Simulation summary

GFN1-xTB (tight binding) predicts that orthorhombic In2Ga3N5 (space group Imm2) has an elastic Debye temperature of 369.2 K. DFT (PBEsol) gives ZrGaZn2 (space group I4/mmm) an elastic Debye temperature of 306.8 K. optPBE-vdW predicts that tetragonal NbVAu2 (space group P4/mmm) has an elastic Debye temperature of 260.3 K. DFT (PBEsol) predicts that orthorhombic Cd5S3Te2 (space group Imm2) has an elastic Debye temperature of 190.1 K. PET-MAD-S 1.6 (machine-learned potential) gives RbCuZnSe2 (space group Cmme) an elastic Debye temperature of 151.8 K. DFT (PBEsol) gives trigonal SrZnAsH (space group P3m1) an elastic Debye temperature of 346.4 K. r2SCAN meta-GGA predicts that M-type LuTaO4 has an elastic Debye temperature of 416.2 K. r2SCAN+D3(BJ) gives Ba2CuZn (space group R3m) an elastic Debye temperature of 107.0 K. HSE06 hybrid DFT predicts that rhombohedral BaPdAgGa (space group R3m) has an elastic Debye temperature of 182.5 K. DFT (PBEsol) gives rhombohedral Al2C3N6 (space group R-3c) an elastic Debye temperature of 710.8 K. DFT (PBEsol) gives rhombohedral KNa2Cu3P2 (space group R-3m) an elastic Debye temperature of 318.1 K. HSE06 hybrid DFT gives SrNiCu2 (space group R3m) an elastic Debye temperature of 256.0 K. DFT (PBEsol) predicts that rhombohedral SrPt2Al (space group R-3m) has an elastic Debye temperature of 219.6 K. DFT (PBEsol) gives yavapaiite-type BaGeP2O8 an elastic Debye temperature of 483.8 K. SevenNet-l3i5+D3(BJ) (machine-learned potential) gives Sr2OBr2 (space group Ibam) an elastic Debye temperature of 169.1 K. DFT (PBEsol) gives orthorhombic Hf2Mo (space group Cmcm) an elastic Debye temperature of 237.7 K.